La4Si2O7Se3 (I41/amd): theory against experiment

Density. Measurements give 5.753 g/cm³ (tetragonal, calculated from X-ray cell). Calculations give 5.75 g/cm³ with HSE and 5.71 g/cm³ with r²SCAN.